r²SCAN predicts that Nbᵢ diffusion in hexagonal ZrB₂ in P6/mmm, hexagonal has a magnetic moment of Nb (in the lowest state) of 0 μB, a relaxation volume (in the lowest state) of 32.4 Å³, a shortest Nb-B distance (in the lowest state) of 2.02 Å and a shortest Nb-Zr distance (in the lowest state) of 2.52 Å.